Computed values

RbNpSn2Br8 in P2/m was studied in r²SCAN+U, where its energy above hull equals 68 meV/atom and its density equals 4.35 g/cm³.

Ba5SrLa2Fe4O15 in Cc was studied in r²SCAN+U, where its energy above hull equals 0.0 meV/atom and its density equals 5.88 g/cm³.

Within DFT-HSE06, CaTiF5 in C2/c is found to have a sizes of the largest moments within atomic spheres (Ti) of 0.70 μB.

YCrF7 in P2_1/c was studied in r²SCAN+U, where its volume equals 13.3 Å³ per atom.